First-principles data

EuCo$_{2}$Ga$_{3}$ (#63) by r²SCAN => electrons per atom (filled shells, Ga 4s) 1.1, band centre from the Fermi level (filled shells, Ga 4s) -7.03 eV, electrons per atom (filled shells, Ga 4p) 2.3, band centre from the Fermi level (filled shells, Ga 4p) -3.40 eV
C$_{4}$H$_{4}$AgF$_{4}$N$_{2}$NbO (#64) by r²SCAN+rVV10 => electrons per atom (filled shells, Ag 4d) 9.8, band centre from the valence band top (filled shells, Ag 4d) -2.02 eV, electrons per atom (filled shells, Nb 4d) 2.3, band centre from the valence band top (filled shells, Nb 4d) -5.91 eV, electrons per atom (filled shells, C 2p) 2.4, band centre from the valence band top (filled shells, C 2p) -5.88 eV
Ra$_{2}$AmReO$_{6}$ (#225) by r²SCAN => electrons per atom (filled shells, O 2p) 5.0, band centre from the Fermi level (filled shells, O 2p) -4.45 eV
FeCrSe4 (C2/m) by r²SCAN+rVV10 => electrons per atom (filled shells, Fe 3d) 6.4, band centre from the Fermi level (filled shells, Fe 3d) -3.49 eV, electrons per atom (filled shells, Cr 3d) 4.8, band centre from the Fermi level (filled shells, Cr 3d) -2.25 eV, electrons per atom (filled shells, Se 4p) 4.4, band centre from the Fermi level (filled shells, Se 4p) -3.15 eV
C$_{12}$H$_{32}$CuLi$_{2}$O$_{18}$ (#1) by r²SCAN+rVV10 => electrons per atom (filled shells, Cu 3d) 9.3, band centre from the valence band top (filled shells, Cu 3d) -2.01 eV, electrons per atom (filled shells, H 1s) 0.5, band centre from the valence band top (filled shells, H 1s) -7.00 eV, electrons per atom (filled shells, C 2p) 2.4, band centre from the valence band top (filled shells, C 2p) -6.33 eV
Sr$_{3}$Ti$_{2}$NbO$_{9}$ (#164) by r²SCAN+U => electrons per atom (filled shells, Ti 3d) 2.0, band centre from the Fermi level (filled shells, Ti 3d) -5.66 eV, electrons per atom (filled shells, Nb 4d) 2.7, band centre from the Fermi level (filled shells, Nb 4d) -6.65 eV, electrons per atom (filled shells, O 2p) 5.1, band centre from the Fermi level (filled shells, O 2p) -5.41 eV
CaCr$_{4}$(PO$_{4}$)$_{4}$ (#1) by r²SCAN+U => electrons per atom (filled shells, Cr 3d) 4.2, band centre from the valence band top (filled shells, Cr 3d) -2.71 eV, electrons per atom (filled shells, P 3p) 1.0, band centre from the valence band top (filled shells, P 3p) -7.47 eV, electrons per atom (filled shells, O 2p) 5.0, band centre from the valence band top (filled shells, O 2p) -5.25 eV
Ti$_{3}$Rh$_{4}$Ga (#51) by r²SCAN => electrons per atom (filled shells, Ga 4p) 2.5, band centre from the Fermi level (filled shells, Ga 4p) -3.92 eV